At the DFT-HSE06 level, a neutral vacancy on the Zn sublattice in Ge2Rh4Zn (P4/mmm) (28-atom supercell) shows a density of states within about 0.4 eV of the Fermi level of 0.331 states/eV per atom.

According to DFT-r2SCAN, a (010) film of Cu2SiS3 (about 11 Å thick (on the ordered crystal's own axes), with O for the outermost S) has an electron affinity of 3.84 eV.

According to DFT-HSE06, the AsC2Hf4Se(11-20) surface (P-6m2) (d_slab = 5.1 Å) has a calculated band gap of 0.00 eV.

At the HSE06+D3(BJ) level, a sheet of ZnRe2O8 (P-3m1) (1 layer) (remark: doubtful: it includes the strain energy of another functional's geometry) shows an energy of formation of -1.34 eV/atom.

According to DFT-HSE06, Ir2Sc3Zn (P4/mmm) has a calculated band gap of 0.00 eV.

At the DFT-HSE06 level, neutral antisite Ru on the Si sublattice in Hf2RuSi2 (P4/mbm) (30-atom supercell, referenced to the pure elements) (remark: doubtful: it includes the strain energy of another functional's geometry) shows a defect formation energy of 2.53 eV.

According to HISS, a Re substitutional on Sn in yuanjiangite (AuSn) (1 in every 16 substituted) (remark: doubtful) has a net spin moment of the cell of 4.946 μB.

At the DFT-r2SCAN level, a neutral La vacancy (15-fold site) in La2AlSi (Pmc21) (32-atom cell) shows a mean outward shift of the defect site's first shell of neighbours of -0.011 Å and a largest shift of a host atom of 0.139 Å.

At the DFT-PBEsol level, Cl2FrI (R-3m) shows a hole mass (harmonic mean over directions) of 1.391 m_e, a shear modulus (Hill average) of 6.43 GPa, a Young's modulus (Hill average) of 16.34 GPa, an elastic constant C11 of 20.73 GPa and an elastic constant C12 of 8.46 GPa.

According to vdW-DF3-opt1, N substituting for C in TiCrC2 (P63/mmc) (1 in 16) (remark: doubtful: it includes the strain energy of another functional's geometry) has a substitution energy of -1.54 eV.

According to rVV10, Cl2CrI (Cmcm) (remark: not the ground state; doubtful) has a mean electron mass of 0.45 m_e.

At the r²SCAN+D4 level, K2LiNaTe2 (P-4m2) shows a calculated widest gap near the Fermi level of 2.877 eV and a calculated gap between filled and empty levels of 2.877 eV.